Simulation summary

* LaYZn2Ge2 (P63/mmc): r²SCAN average Bader volume of La 23.3 Å^3, average Bader volume of Y 16.7 Å^3, average Bader volume of Zn 18.3 Å^3, average Bader volume of Ge 26.8 Å^3
* MoCoSi (P2_1/m, no. 11): r²SCAN average Bader volume of Mo 14.0 Å^3, average Bader volume of Co 11.4 Å^3, average Bader volume of Si 11.9 Å^3
* SmMgTl (P-62m, no. 189): r²SCAN average Bader volume of Sm 22.7 Å^3, average Bader volume of Mg 9.1 Å^3, average Bader volume of Tl 47.1 Å^3
* CsCeCdSe3 (Cmcm, no. 63): r2SCAN+rVV10 average Bader volume of Cs 38.8 Å^3, average Bader volume of Ce 21.2 Å^3, average Bader volume of Cd 20.6 Å^3, average Bader volume of Se 38.9 Å^3
* Cs2K2Au2O (C2/m, no. 12): r²SCAN average Bader volume of Cs 37.7 Å^3, average Bader volume of K 23.6 Å^3, average Bader volume of Au 52.0 Å^3, average Bader volume of O 20.4 Å^3
* ZrAuZn2 (F-43m, no. 216): r²SCAN average Bader volume of Zr 14.0 Å^3, average Bader volume of Au 23.4 Å^3, average Bader volume of Zn 15.2 Å^3
* CsLiIn2I8 (P-3, no. 147): r2SCAN+rVV10 average Bader volume of Cs 43.5 Å^3, average Bader volume of Li 4.2 Å^3, average Bader volume of In 21.7 Å^3, average Bader volume of I 50.5 Å^3
* RbNaScF5 (C2/c): r²SCAN average Bader volume of Rb 26.8 Å^3, average Bader volume of Na 9.2 Å^3, average Bader volume of Sc 8.1 Å^3, average Bader volume of F 17.9 Å^3